Calculated properties

Compound & Space group & Method & Result \\
\hline
Li$_{10}$N$_3$At & P-6m2, no. 187 & r2SCAN meta-GGA & energy of formation -0.57 eV per atom \\
TlSnVF6 & P1, No. 1 & r2SCAN+U & calculated band gap 1.83 eV \\
CsMnUS$_3$ & Cmcm, no. 63 & r2SCAN+rVV10 & electrons per atom (filled shells, Cs 5p) 6.0; band centre from the Fermi level (filled shells, Cs 5p) -9.56 eV; electrons per atom (filled shells, Mn 3d) 5.4; band centre from the Fermi level (filled shells, Mn 3d) -3.44 eV; electrons per atom (filled shells, U 6d) 2.4; electrons per atom (filled shells, U 5f) 3.0 \\
SrLa$_2$In$_2$ & P4/mbm, no. 127 & r2SCAN meta-GGA & log moment slope with log volume -0.15; hydrostatic bulk modulus 39.9 GPa \\
CdMnCr$_4$S$_8$ & F-43m, no. 216 & r2SCAN+SOC & orbital moments (spins along a, Mn) 0.003 μB; orbital moments (spins along a, Cr) -0.019 μB \\
Li2TlCuCl4 & Cmcm, No. 63 & r2SCAN meta-GGA & energy above hull 45 meV/atom; cohesive energy 3.23 eV/atom; density 4.11 g/cm³; formation energy with spin-orbit coupling -1.423 eV/atom \\
Zr$_2$MnRu$_5$B$_2$ & P4/mbm, no. 127 & r2SCAN meta-GGA & mean Bader basin volume (Zr) 12.2 Å³; mean Bader basin volume (Mn) 10.9 Å³; mean Bader basin volume (Ru) 16.4 Å³; mean Bader basin volume (B) 7.8 Å³ \\
C$_{12}$H$_{16}$NiS$_8$ & P1, no. 1 & r2SCAN+SOC & valence spin splitting 0.00 meV; conduction spin splitting 0.00 meV \\